{"compound": "Nb10Sn7", "space_group": "P-31m", "system": "neutral Nb interstitial, 34-atom cell", "method": "r²SCAN+rVV10", "DOS within ~0.4 eV of E_F [states/eV per atom]": 0.583}
{"compound": "tetragonal Ti2RuAu", "space_group": "P4/mmm", "system": "Ta replacing Ti (TaTi), site fraction 1/16", "method": "r²SCAN+SOC", "DOS within ~0.4 eV of E_F [states/eV per atom]": 0.770}
{"compound": "tetragonal BaSrMg2Si2", "space_group": "P4mm", "method": "DFT (PBEsol)", "DOS within ~0.4 eV of E_F [states/eV per atom]": 0.168}
{"compound": "monoclinic MgAuAg3", "space_group": "C2/c", "method": "DFT (r2SCAN)", "DOS within ~0.4 eV of E_F [states/eV per atom]": 0.260}
{"compound": "tetragonal FeRh4AuGa2", "space_group": "P4/mmm", "method": "DFT (PBEsol)", "DOS within ~0.4 eV of E_F [states/eV per atom]": 0.787, "degree of spin polarisation around E_F [%]": 4.09, "largest atomic spin magnetic moment [Bohr magnetons]": 3.121}
{"compound": "Co3N", "space_group": "P6322", "system": "Se substituting for N, 1 in 6", "method": "hybrid DFT (HSE06)", "remark": "doubtful: the cell isn't fully relaxed", "DOS within ~0.4 eV of E_F [states/eV per atom]": 0.176, "degree of spin polarisation around E_F [%]": 18.64, "total spin moment m_s of the cell [Bohr magnetons]": 39, "largest atomic spin magnetic moment [Bohr magnetons]": 2.280}
{"compound": "MoPt2Si3", "space_group": "Pmc21", "system": "Ag substituting for Pt (10-fold site), 1 in 8", "method": "DFT-LDA", "DOS within ~0.4 eV of E_F [states/eV per atom]": 0.257}
{"compound": "tetragonal Y4ScS4", "space_group": "I4/m", "method": "hybrid DFT (HSE06)", "DOS within ~0.4 eV of E_F [states/eV per atom]": 0.484}
{"compound": "Pd3In", "space_group": "Pm-3m", "system": "Be substituting for Pd, 1 in 24", "method": "DFT-LDA", "DOS within ~0.4 eV of E_F [states/eV per atom]": 0.619}
{"compound": "cubic IrIn2", "space_group": "Fm-3m", "method": "DFT (r2SCAN)", "DOS within ~0.4 eV of E_F [states/eV per atom]": 0.433}
{"compound": "B2 FeAl", "system": "Cu replacing Fe (CuFe), site fraction 1/16", "method": "r²SCAN+rVV10", "remark": "doubtful", "DOS within ~0.4 eV of E_F [states/eV per atom]": 0.656, "degree of spin polarisation around E_F [%]": -52.37, "total spin moment m_s of the cell [Bohr magnetons]": 23.25, "largest atomic spin magnetic moment [Bohr magnetons]": 2.898}
{"compound": "RhGe4", "space_group": "P3121", "system": "Pb substituting for Ge (site 1 of 3), 1 in 24", "method": "r²SCAN+SOC", "DOS within ~0.4 eV of E_F [states/eV per atom]": 0.252}